Calculated properties

Ni3Sn4 (C2/m) | TPSS | electronic density of states near the Fermi level (within about 0.2 eV): 0.412 states/eV per atom
ordered Mg0.5Zn0.5S0.75Te0.25 (P3m1) | DFT-r2SCAN | electron effective mass m*: 0.21 mₑ
HgBe4S5 (I-4m2) | DFT-HSE06 | electron effective mass m*: 0.48 mₑ
Rb2KPdCl5F (Cm) | DFT-PBEsol (remark: doubtful: the average over energy may be far from the value at the Fermi level itself, and can even change the other way) | electronic density of states near the Fermi level (within about 0.2 eV): 0.512 states/eV per atom